Calculated properties

Compound & Symmetry & Theory & Result \\
\hline
La2Pd4AuSi3 & P-4m2, no. 115 & r2SCAN meta-GGA & size of the Au NMR quadrupolar coupling CQ 227 MHz; frequency of the uppermost Au NQR line 114 MHz \\
HfTaIr2 & P4/mmm, no. 123 & r2SCAN meta-GGA & size of the Ta NMR quadrupolar coupling CQ 470 MHz; frequency of the uppermost Ta NQR line 101 MHz; EFG Vzz (Ir) -5.23 ×10²¹ V/m²; EFG asymmetry parameter η at the Ir site 0.00; size of the Ir NMR quadrupolar coupling CQ 103 MHz; frequency of the uppermost Ir NQR line 51.6 MHz \\
La2AuZn4Ge3 & P-4m2, no. 115 & r2SCAN meta-GGA & size of the Au NMR quadrupolar coupling CQ 340 MHz; frequency of the uppermost Au NQR line 170 MHz \\
Ac2AgIrO8 & P-1, no. 2 & r2SCAN meta-GGA & size of the Ir NMR quadrupolar coupling CQ 318 MHz; frequency of the uppermost Ir NQR line 168 MHz \\